* Ba2Ca2Ag4TeS3F4 [I4mm]: SevenNet-l3i5 (machine-learned potential) highest zone-centre vibration of the computed cell 301.4 cm⁻¹, energy of mixing from BaCaAg2Te2F2 and BaCaAg2S2F2 in the P4mm structure 16.50 meV/atom
* CaZnGa3 [I4mm], (100) surface, 6.2 Å film: r2SCAN+SOC work function 4.0 eV
* Au$_3$InSb$_2$(1 1 0) slab [I4/mmm, #139], 11.2 Å slab: r2SCAN+SOC work function 4.7 eV
* half-Heusler NaCdAs(1 1 0) slab, 13.8 Å slab: PBEsol ionization energy 3.6 eV
* PdIn$_2$ [Fddd, #70]: PBEsol elastic Debye temperature 247.3 K
* WMoSSe$_3$ [P2$_1$/m, #11], nanosheet, 1L: LDA calculated band gap 1.6 eV
* Hf$_3$CP [Cmcm, #63]: r²SCAN density of states within about 0.4 eV of the Fermi level 0.347 states/eV per atom
* Mn$_2$HfWO$_8$ [Cmmm, #65]: PET-OMat-S (machine-learned potential) (remark: not the ground state) lowest optical phonon at the zone centre (negative if imaginary) 90.81 cm⁻¹